DFT results

Mg3Pd3In (R-3m) by PET-OMat-S (machine-learned potential) -> bulk modulus B_0 81 GPa
LuTi2Ga4 (I4/mmm), uniaxial [001] strain of +1.2% by PET-OMAD-S (machine-learned potential) -> frequency of the lowest Γ-point optical mode (negative values denote imaginary frequencies) 57.96 cm^-1
TaNb2N3 (P4/mmm) by DFT (PBEsol) -> DOS near E_F (about ±0.4 eV) 0.682 states/eV per atom, frequency of the highest optical mode at Γ in the computed cell 680.7 cm^-1
Sn4AsI2Br3 (C2/m) by DFT (r2SCAN) -> electron band mass 0.18 m_e
Hg3PClI2 (Pm) by DFT (r2SCAN) -> cell volume per atom 32.4 Å³ per atom
Ca2Pt5AuAl4 (Cmmm) by optB88-vdW (remark: doubtful) -> DOS near E_F (about ±0.4 eV) 0.308 states/eV per atom
ordered In0.6Al0.4As (R3m), at p = 4 GPa by SCAN+rVV10 -> cell volume per atom 24.5 Å³ per atom
SnPb2CGe2 (I-4m2) by r2SCAN+rVV10 -> DOS near E_F (about ±0.2 eV) 0.229 states/eV per atom